{"compound": "diamond cubic Si", "system": "tin–nitrogen defect pair (Sn_{Si}–N_{Si}), charge -1, Cs but nearly C3v symmetry", "method": "r2SCAN meta-GGA", "average N–Si bond length (3 bonds of the defect N, 64-site supercell, single k-point) [Å]": 1.846, "net spin magnetic moment [μ_B]": 0}